Task: estimate the rev-vdW-DF2 result for an ordered monolayer of the thiol C11H25NS (R-SH → RS* + H*, R = 11-aminoundecyl, H* on a surface anion) on bare AlN(10-10) (3.24 molecules per nm², 1 per cell) (remark: not checked against measurements).
Answer: energy of reaction per attached molecule starting from the unfunctionalised substrate and the gas (negative if downhill) -3.93 eV and reaction energy per unit area relative to the uncoated surface and gas-phase molecules (negative = favorable) -12.7 eV/nm²

Q: What does DFT-LDA give for a HfSe2-supported HfSSe layer (S-Hf-Se bottom to top) under the AbC AcB → AbC BaC sliding transition (stacking listed bottom to top, anions in uppercase, layers strained to a common in-plane lattice constant) (remark: not checked against measurements; rough, as the gap is nearly or fully closed; the LDA lacks long-range dispersion)?
A: The binding energy between the layers in the AbC BaC stacking is 10.89 meV/Å².